First-principles data

Calculations on the (100) Si₃C₂Ge surface in C2 (5.1 Å slab) with PBE yield a surface energy of 1.05 J/m².
With SCAN, we obtain for a Hg-on-Ga substitution (Hg_Ga) in Al₂GaInN₄ in Pm (1/4 substitution) a net spin moment of the cell of 1 μB and a largest spin moment on one atom of 0.320 μB.
Calculations on a neutral vacancy on the vanadium sublattice (v_V) in NiVSi in F4̄3m (24 atoms per supercell) with PBE yield a mean outward shift of the defect site's first shell of neighbours of 0.068 Å and a largest shift of a host atom of 0.068 Å.
Calculations on a nanosheet of SnZrSe₄ in P2/m (thickness 1 layer) with vdW-DF-cx yield a work function of 5.88 eV.